Calculated properties

formula & space group & case & functional & remark & result \\
\hline
wurtzite aluminium nitride & - & Cᵢ, [defect] = 1×10²⁰ cm⁻³, q = +2, ignoring scattering from mobile carriers & PBEsol (partly with r²SCAN force constants) + T-matrix and Boltzmann transport & the same calculation in r2SCAN missed its lab check on dopants that give free carriers; the defect's scattering is probably a little low; from a small supercell, whose images affect the defect strongly & average rate of phonon scattering by defects at 2 THz 1.8 ns⁻¹; average rate of phonon scattering by defects at 3 THz 14 ns⁻¹; average rate of phonon scattering by defects at 4 THz 190 ns⁻¹; average rate of phonon scattering by defects at 6 THz 200 ns⁻¹; average rate of phonon scattering by defects at 8 THz 170 ns⁻¹; average rate of phonon scattering by defects at 12 THz 120 ns⁻¹ \\
3C-carborundum & - & Naᵢ, [defect] = 1×10²⁰ cm⁻³, q = +1, ignoring scattering from mobile carriers & PBEsol (partly with r²SCAN force constants) + T-matrix and Boltzmann transport & the same calculation in r2SCAN missed its lab check on dopants that give free carriers; the defect's scattering is probably a little low & average rate of phonon scattering by defects at 2 THz 0.18 ns⁻¹; average rate of phonon scattering by defects at 3 THz 1.1 ns⁻¹; average rate of phonon scattering by defects at 4 THz 4.4 ns⁻¹; average rate of phonon scattering by defects at 6 THz 40 ns⁻¹; average rate of phonon scattering by defects at 8 THz 120 ns⁻¹; average rate of phonon scattering by defects at 12 THz 230 ns⁻¹ \\
wurtzite ZnO & P63mc & In on Zn's site, charge +1, no free-carrier scattering, 1e20 defects/cm³ & PBEsol (partly with r²SCAN force constants) + T-matrix and Boltzmann transport & the same calculation in r2SCAN missed its lab check on dopants that give free carriers; the defect's scattering is probably a little low; the longest shear waves are probably too slow & average rate of phonon scattering by defects at 0.5 THz 0.020 ns⁻¹; average rate of phonon scattering by defects at 1 THz 0.36 ns⁻¹ \\
zinc-blende GaAs & F-43m & interstitial Zn, charge +2, no free-carrier scattering, 1e20 defects/cm³ & r²SCAN + T-matrix and Boltzmann transport & this method missed its lab check on dopants that give free carriers; the defect's scattering is probably a little low & average rate of phonon scattering by defects at 0.5 THz 0.024 ns⁻¹; average rate of phonon scattering by defects at 1 THz 0.79 ns⁻¹; average rate of phonon scattering by defects at 1.5 THz 23 ns⁻¹; average rate of phonon scattering by defects at 2 THz 83 ns⁻¹; average rate of phonon scattering by defects at 3 THz 38 ns⁻¹; average rate of phonon scattering by defects at 4 THz 47 ns⁻¹ \\